Computed values

harmonic transition-state theory on optB88-vdW//rev-vdW-DF2 gives Al(CH3)3Cl* + RuCl3* -> Al(CH3)2Cl* + Ru(CH3)Cl3* on Al-terminated RuAl (100) (remark: the same calculation in rev-vdW-DF2 missed its lab check on barriers; an adsorbate has partly split; a bond is so stretched that an adsorbate may be little more than its pieces; close to its periodic image, so may depend on the cell's size; the barrier may be far too high, as the path may not begin at the reactant's lowest pose; only an estimate, as no saddle converged) a log10 of the site-normalized forward rate constant in s⁻¹ at unit coverages, 200 °C of -0.3, a log10 of the site-normalized forward rate constant in s⁻¹ at unit coverages, 300 °C of 1.7 and a log10 of the site-normalized forward rate constant in s⁻¹ at unit coverages, 400 °C of 3.2.

HSE06 predicts that Y on Ge's site in rutile GeO2 [P42/mnm] (in its lowest form at each charge) (remark: not checked against measurements) has a (0/1-) thermodynamic transition level above the valence band edge of 0.31 eV, a rate of change with pressure of E_T − E_V for the (0/-1) level of -1 meV/GPa and a d[E_C − ε(0/-1)]/dP of 54 meV/GPa.

PBEsol + non-self-consistent spin-orbit coupling on rescaled r2SCAN geometries gives a free-standing 0.73 nm thick (111) film of W [Im-3m] (8 atomic layers, 300 K, current along [10-1]) (remark: not checked against measurements; functionals differ widely on its moments) a ballistic-limit G/W of 6.09 G₀/nm, an area-normalized ballistic conductance of 0.647 ×10¹⁵ S/m², a Sharvin conductance per unit area relative to the bulk value of 0.785 and a σ/σ_bulk (same constant τ) of 0.188.

LDA gives P21/c HfO2 with 12.5% of the cations replaced by Sc, charge-balanced by O vacancies at 3.12% site concentration (epitaxial constraint: polar phase (001), biaxial strain -2%, orientation of lowest energy for this phase, 1 SQS, Hf28Sc4O62) (remark: not checked against measurements) a computed bandgap (counting any defect levels) of 3.5 eV.

HSE06 (partly with r2SCAN force constants) + T-matrix and Boltzmann transport gives Ca on C's site in 3C-SiC [F-43m] (charge +3, 1 unpaired electron, Ca relaxed off the site, no free-carrier scattering, 1e20 defects/cm³) (remark: the same calculation in r2SCAN missed its lab check on dopants that give free carriers; the defect's scattering is probably a little low; leaves out scattering by the defect's spin or reorientation; may not be converged in the phonon mesh; from a small supercell, whose images affect the defect strongly) a phonon thermal conductivity k_ph at 300 K for a Casimir length of 20 nm of 26.0 W m-1 K-1, a phonon thermal conductivity k_ph at 300 K for a Casimir length of 100 nm of 50.5 W m-1 K-1 and a phonon thermal conductivity k_ph at 300 K for a Casimir length of 1000 nm of 77.9 W m-1 K-1.

r2SCAN+rVV10 gives the reaction [O]* + MoO2Cl2 → Cl* + [O]MoO2Cl* at a full inhibitor layer of acetic acid (bound by AcOH → C2H3O* + O* + ½ H2; 3.9 per nm²) on pristine Mo(110) (1.54 nm² periodic slab model) (remark: an unconfirmed saddle) a QTAIM charge of the reacting O atom at the transition state of -1.18 e and a QTAIM charge of the reacting Cl atom at the transition state of -0.61 e.

HSE06 predicts that the point defect Ag_Si in diamond cubic Si [Fd-3m] (most stable geometry for each charge state) (remark: the spin is unsure; it may have changed its form; a charge isn't stable at this strain) has a Fermi level above E_V at which the stable charge state changes between -1 and -2, for the lowest-energy defect orientation at -1% strain under uniaxial stress along [110] of 1.057 eV.

HSE06-D3(BJ)//r2SCAN+rVV10 predicts that the etch step (*O)SiF3 + HBr(g) → *OH + SiBrF3(g) (HBr breaking the last Si-O back bond; once the site has reacted with 2 HF) on SiO2 (amorphous, OH surface density 4.1/nm²) (surface Si with pre-reaction bonds to F of 1.56, 1.57 and 1.57 Å and to O of 1.60 Å, of which the 1.60 Å one breaks, lateral cell area 1.45 nm²) (remark: r2SCAN+rVV10 missed its lab check on barriers; a lower path may exist; one patch of a glass that a learned potential made; one site of one small amorphous model; the surface is metastable, as it has a lower form) has an activation energy from the adsorbed state of 1.26 eV, a saddle-point energy relative to the separated-reactant asymptote of 0.85 eV and a ΔE‡_rev (adsorbed products → TS) of 0.73 eV.

PBEsol + defect scattering theory gives N substituting for Ta in an off-center position in tantalum silicide TaSi2 [P6_222] (remark: not checked against measurements; another form has nearly the same energy) a Tr(Δρ_0)/(3c) (c → 0) of 64.1 μΩ cm per at.%.

r2SCAN gives an In atom (with a share of the trapped electrons; neighbours O at 2.14, 2.17, 2.19, 2.21 and 2.24 Å; nearest metal Ga at 2.74 Å; 4.63 Å from the defect) at interstitial H (charge -1; as a hydroxyl; nearest metals Ga at 2.5 Å, Ga at 2.7 Å, In at 2.8 Å, Ga at 3.2 Å and Zn at 3.2 Å) in InGaZnO4 with an amorphous structure (remark: a learned potential made the glass; it may ionize in a larger cell; metals trap two of the electrons, and in HSE06 such forms are almost never as stable as charge +1; includes a lasting rearrangement of the glass) a n_s(defect) − n_s(no defect) within the same atom's sphere of 0.06.

scalar-relativistic r2SCAN gives an isolated neutral O–Y atom pair (classical trajectories on the repulsive branch of the lowest potential curve found, Y impinging on stationary O, laboratory impact energy) (remark: not checked against measurements) a nuclear stopping cross section per target atom at a projectile energy of 656 eV of 437 eV Å², a nuclear stopping cross section per target atom at a projectile energy of 1967 eV of 812 eV Å², a nuclear stopping cross section per target atom at a projectile energy of 6557 eV of 1320 eV Å² and a nuclear stopping cross section per target atom at a projectile energy of 19671 eV of 1760 eV Å².

HSE06 gives an O vacancy near the interface of amorphous HfO2 on amorphous SiO2 (3.1 Å into the amorphous SiO2 from interface 1, at a site bonded to 2 Si) (remark: one site in one model; this method missed its lab check) a trap energy E_T − E_V for the +2/0 transition, with respect to the a-HfO2 valence band of 2.76 eV, a trap level (+2/0) below E_C of a-HfO2 of 2.79 eV, a trap energy E_T − E_V for the +2/0 transition, with respect to the a-SiO2 valence band of 3.56 eV, a trap level (+2/0) below E_C of a-SiO2 of 3.91 eV, a trap energy E_T − E_V for the 0/-1 transition, with respect to the a-HfO2 valence band of 4.99 eV and a trap level (0/-1) below E_C of a-HfO2 of 0.56 eV.

transition-state theory on HSE06-D3(BJ)//r2SCAN+rVV10 gives aniline adsorbed on amorphous TiO2 with 4.1 OH per 100 Å² of surface (surface cell area 1.46 nm², p = 10 Pa) (remark: not checked against measurements; one patch of a glass that a learned potential made) a log10(equilibrium coverage) of the molecularly adsorbed species at 250 °C, as a fraction of sites and with reactions neglected of -0.9.

HSE06 predicts that the Cu–vacancy pair moving on the Zn sublattice in wurtzite OZn (path: the lowest for long-range travel within one plane, charge -2) (remark: not checked against measurements) has an E_m of 1.23 eV.

r2SCAN gives the Sc-Ni compound ScNi [Pm-3m] (remark: not checked against measurements) a squared intraband plasma frequency in energy units, ħ²ω_p² of 43.4 eV².

PBE0-D3(BJ) on r2SCAN+rVV10 geometries gives the reaction P=O + HF → P(F)-OH of one molecule with one P=O bond in borophosphosilicate glass with three B and two P to 14 Si (modelled as Si28B6P4O75) (at one 1.45 Å bond picked as typical, with the attacked P bonded to O at 1.45, O at 1.54, O at 1.57 and O at 1.60 Å, and the double bond's O to 1 P) (remark: not checked against measurements; the glass is a bond-switching model) an energy of the pre-reaction complex relative to the gas-phase molecule and the bare glass of -0.15 eV.

PBEsol at r2SCAN's lattice gives a F_i-O_i pair in zinc-blende Si0.5Ge0.5 (an ordered alloy, charge -1, Cs symmetry, local vibrational mode: the 3rd highest of 7 found about its light atoms, mainly a stretch of Si-F) (remark: the defect has a further local mode, which wasn't calculated) a vibrational wavenumber in the harmonic approximation using a cell with 64 sites and a single k point of 434 cm^-1.

ωB97X-D3(BJ) predicts that gaseous MgCl(OMe) (name: chloro(methoxo)magnesium) has an interatomic distance d(Mg-Cl) of 2.176 Å, an interatomic distance d(Mg-O) of 1.753 Å and a Cl–Mg–O angle of 180 °.

rev-vdW-DF2 gives an ordered monolayer of the sulfonic acid C18H38O3S (R-SO3H → RSO3* + ½ H2, R = octadecyl) on clean copper (111) surface (3.64 molecules per square nanometre, with 1 in the computational cell) (remark: this kind of calculation missed its lab check; such changes were mostly too negative) a work function shift ΔΦ on coating of 0.02 eV.

r2SCAN + T-matrix and Boltzmann transport gives the point defect B_Zr in monoclinic O2Zr (charge -1, B relaxed off the site, like an interstitial beside a vacancy, no free-carrier scattering, 1e20 defects/cm³, axes a < b < c) (remark: this method missed its lab check on dopants that give free carriers; the defect's scattering is probably a little low; the host's anharmonic force constants fit less well than usual) a lattice thermal conductivity along the a axis at 300 K of 8.23 W m-1 K-1, a lattice thermal conductivity along the b axis at 300 K of 9.45 W m-1 K-1 and a κ_lat normal to the ab plane at 300 K of 7.41 W m-1 K-1.

HSE06 on r2SCAN+rVV10 geometries predicts that the monoclinic polymorph of HfO2 (space group P21/c) (coherent with the (101) plane of the polar phase at -3% biaxial strain, in its own most stable orientation) (remark: not checked against measurements; the monoclinic phase is strongly distorted) has a ΔE relative to the polar Pca2_1 film of -51.6 meV per formula unit.

PBEsol ΔSCF on r2SCAN geometries predicts that an Al_Ga-F_N pair in hexagonal GaN (charge +2, atom: Al with 3 N at 1.85 to 1.86 Å and 1 F at 1.88 Å, part of the defect) (remark: such values missed their lab check, which had only other elements) has an Al 2p binding energy minus that of aluminum substituting for gallium in charge state 0 of 1.47 eV.

scalar-relativistic MP2 gives an isolated neutral Cl–Sc atom pair (lowest electronic state found, relative to the separated-atom limit) (remark: not checked against measurements) an energy relative to the separated atoms at R = 0.15 Å of 12213.0 eV, an energy relative to the separated atoms at R = 0.2 Å of 7015.5 eV, an energy relative to the separated atoms at R = 0.25 Å of 4501.8 eV, an energy relative to the separated atoms at R = 0.3 Å of 3027.6 eV, an energy relative to the separated atoms at R = 0.35 Å of 2070.1 eV and an energy relative to the separated atoms at R = 0.4 Å of 1465.6 eV.

a collision-limit estimate on ωB97M-V//PBE0-D3(BJ) gives the gas-phase reaction TaCl4(iPr-amd) → TaCl4 + iPr-amd (iPr-amd: N,N'-diisopropylacetamidinato) (remark: not checked against measurements) an upper-limit estimate of log10(k_∞ / s⁻¹) at T = 200 °C of -21.0, an upper-limit estimate of log10(k_∞ / s⁻¹) at T = 300 °C of -13.7 and an upper-limit estimate of log10(k_∞ / s⁻¹) at T = 400 °C of -8.5.